| formula | space group | system | theory | lattice constant a [Å] | lattice constant b [Å] | lattice constant c [Å] | density [g/cm³] | mean distance to the nearest neighbour [Å] | shortest distance from Zn to its first shell of neighbours [Å] |
|---|---|---|---|---|---|---|---|---|---|
| V2CdZnCu2O8 | C2/m | ε_biax = +1.5% in the (001) plane | r²SCAN | 8.922 | 5.891 | 6.334 | 5.335 | 1.821 | 2.121 |